Simulation summary

| Crystal | Symmetry | Case | Theory | Remark | Transverse orbital magnetoresistance Δρ/ρ (averaged over three axes, with field times mean free path at 100 T nm) [%] | Transverse orbital magnetoresistance Δρ/ρ (averaged over three axes, with field times mean free path at 1000 T nm) [%] | Longitudinal orbital magnetoresistance Δρ/ρ (averaged over three axes, with field times mean free path at 100 T nm) [%] | Longitudinal orbital magnetoresistance Δρ/ρ (averaged over three axes, with field times mean free path at 1000 T nm) [%] |
|---|---|---|---|---|---|---|---|---|
| hexagonal KAu5 | P6/mmm | r2SCAN lattice parameters and atomic positions | r2SCAN + Boltzmann transport with a constant mean free path | not checked against measurements | 2.2 | 49 | 1.1 | 20 |
| rock-salt YAs | Fm-3m | r2SCAN structure | PBEsol + Boltzmann transport with a constant mean free path | not checked against measurements | 1.6 | 85 | 0.11 | 1.8 |
| tetragonal ZrNi4P2 | P4_2/mnm | r2SCAN lattice parameters and atomic positions | LAK + Boltzmann transport with a constant mean free path | not checked against measurements | 1.8 | 44 | 0.65 | 13 |
| orthorhombic YPd2Si | Pnma | r2SCAN-relaxed structure, c < b < a | LAK + Boltzmann transport with a constant mean free path | not checked against measurements | 2.4 | 65 | 1.0 | 18 |
| LuAlB4 | Cmmm | r2SCAN structure, axes c < a < b | r2SCAN + Boltzmann transport with a constant mean free path | not checked against measurements | 3.5 | 61 | 1.9 | 25 |
| TaNi3 | P21/m | r2SCAN structure, axes a < b < c | r2SCAN+SOC + Boltzmann transport with a constant mean free path | not checked against measurements | 1.2 | 43 | 0.47 | 14 |
| tetragonal Sc3Rh5B2 | P4/mbm | r2SCAN lattice parameters and atomic positions | r2SCAN+SOC + Boltzmann transport with a constant mean free path | not checked against measurements | 3.8 | 87 | 1.6 | 27 |
| La4B2CI5 | C2/m | r2SCAN structure, axes b < c < a | HSE06 + Boltzmann transport with a constant mean free path | not checked against measurements; without dispersion, so weakly bound layers or chains may lie too far apart | 1.6 | 130 | 1.4 | 58 |
| hexagonal LuIr3B2 | P6/mmm | r2SCAN lattice parameters and atomic positions | HSE06 + Boltzmann transport with a constant mean free path | not checked against measurements | 1.6 | 53 | 0.66 | 11 |
| trigonal platinum dibismuthide (PtBi2) | P31m | r2SCAN lattice parameters and atomic positions | r2SCAN + Boltzmann transport with a constant mean free path | not checked against measurements; without dispersion, so weakly bound layers or chains may lie too far apart | 4.0 | 81 | 1.7 | 33 |
| orthorhombic Lu3Ni2Ge3 | Cmcm | r2SCAN-optimized geometry with lattice parameters a < b < c | LAK + Boltzmann transport with a constant mean free path | not checked against measurements | 1.2 | 31 | 0.33 | 6.0 |
| cubic Li2PdIn | F-43m | r2SCAN lattice parameters and atomic positions | LAK + Boltzmann transport with a constant mean free path | not checked against measurements | 0.45 | 18 | 0.17 | 6.0 |
| RbHg2 | Imma | r2SCAN structure, axes a < b < c | r2SCAN+SOC + Boltzmann transport with a constant mean free path | not checked against measurements | 1.9 | 50 | 1.6 | 28 |
| hexagonal YCuIn | P-62m | r2SCAN lattice parameters and atomic positions | HSE06 + Boltzmann transport with a constant mean free path | not checked against measurements | 1.3 | 36 | 0.67 | 15 |
| orthorhombic Pt2Al | Pnma | crystal structure from r2SCAN, cell edges b, a, c in order of increasing length | HSE06 + Boltzmann transport with a constant mean free path | not checked against measurements | 1.4 | 43 | 0.79 | 21 |
| hexagonal CaNi2Zn3 | P6/mmm | r2SCAN lattice parameters and atomic positions | r2SCAN + Boltzmann transport with a constant mean free path | not checked against measurements | 7.2 | 100 | 3.4 | 38 |
| orthorhombic ScPdGa | Pnma | crystal structure from r2SCAN, cell edges b, a, c in order of increasing length | r2SCAN+SOC + Boltzmann transport with a constant mean free path | not checked against measurements | 2.6 | 56 | 0.89 | 14 |
| Sc2Ru12P7 | P-6 | r2SCAN structure | r2SCAN + Boltzmann transport with a constant mean free path | not checked against measurements | 2.2 | 61 | 1.2 | 27 |
| monoclinic molybdenum tetraphosphide (MoP4) | C2/c | geometry optimized at the r²SCAN level, axis convention a < c < b | PBEsol + Boltzmann transport with a constant mean free path | not checked against measurements | 2.6 | 130 | 0.59 | 9.0 |
| WGe2 | Pnma | r2SCAN structure, axes b < a < c | HSE06 + Boltzmann transport with a constant mean free path | not checked against measurements | 3.0 | 100 | 1.1 | 15 |
| Li2PtIn | F-43m | r2SCAN structure | r2SCAN + Boltzmann transport with a constant mean free path | not checked against measurements | 0.36 | 17 | 0.20 | 6.9 |
| Hf3Cu4Si4 | Immm | r2SCAN structure, axes a < b < c | HSE06 + Boltzmann transport with a constant mean free path | not checked against measurements | 1.6 | 47 | 0.92 | 19 |
| Heusler YPd2Pb | - | r2SCAN lattice parameters and atomic positions | LAK + Boltzmann transport with a constant mean free path | not checked against measurements; the lattice has imaginary phonons at 295 K in one or more functionals | 1.7 | 42 | 1.4 | 29 |
| tetragonal Ca2Cu6P5 | I4/mmm | r2SCAN lattice parameters and atomic positions | LAK + Boltzmann transport with a constant mean free path | not checked against measurements | 3.4 | 81 | 0.87 | 18 |